Simulation summary

GaVS2Se2 (space group P2/m) by r2SCAN+rVV10 (remark: doubtful: it includes the strain energy of another functional's geometry) -> ΔEf -0.62 eV atom⁻¹
SrCaFe2O6 (space group P4/mmm), +1.5% biaxial strain in the (100) plane by DFT (PBE) (remark: doubtful) -> strain energy per atom 3.147 meV/atom
In3GaTe2Se2 (space group P3m1), under uniaxial strain of -4.5% in the [1-100] direction by PET-OMAD-S+D3(BJ) (machine-learned potential) (remark: without LO-TO splitting) -> highest phonon wavenumber at q = 0 (without LO–TO splitting) 256 cm^-1
ordered GaSe0.5S0.5, 2D sheet by DFT (PBEsol) -> unit-cell parameter a 3.663 Å, ⟨dNN⟩ 2.395 Å, vertical height h between the lowest and highest atoms 4.680 Å
ordered In0.5Sc0.5N (space group P3m1), in the InAlN2 lattice by PET-OMat-S (machine-learned potential) -> polycrystalline shear modulus in the Voigt-Reuss-Hill approximation 31.66 GPa, E_Hill 90.79 GPa, elastic stiffness coefficient c11 294.1 GPa, elastic stiffness coefficient c12 213.7 GPa, elastic stiffness coefficient c13 193.9 GPa, elastic stiffness coefficient c33 278.0 GPa
KAgSnF6 (space group F-43m) by PBE0@PBE -> calculated band gap 4.51 eV
B2NP (space group P-6m2), 4.5 GPa by PBE+D3(BJ) -> unit-cell parameter a 2.891 Å, c-axis lattice parameter 6.040 Å, crystallographic density Dx 2.529 g/cm3, ⟨dNN⟩ 1.669 Å, smallest first-neighbour distance of boron 1.669 Å, maximum first-shell B–neighbour separation r_max 1.669 Å
Ni7Si4 (space group P-6m2) by revPBE -> DOS near EF (about ±0.4 eV) 0.481 states/eV per atom
rock salt CsCl (space group Fm-3m), 4 GPa by PBE0@PBE -> calculated band gap 7.13 eV; vs experiment: CsCl (Pm-3m) at ambient pressure: band gap = 8.2 eV
T2-MgAl2C2 (space group P-3m1), -2.4% biaxial strain in the (11-20) plane, other dimensions held by DFT (PBEsol) -> effective mass of electrons 0.36 m_0
Ag5CuSn2 (space group Pm), -1.5% uniaxial strain along [100] by DFT (PBE) -> maximum first-shell Sn–neighbour separation r_max 3.127 Å, mean ε_trans 0.577 %
HfMoN2 (space group P-6m2), +2% (0001) biaxial strain by revPBE -> DOS near EF (about ±0.2 eV) 0.658 states/eV per atom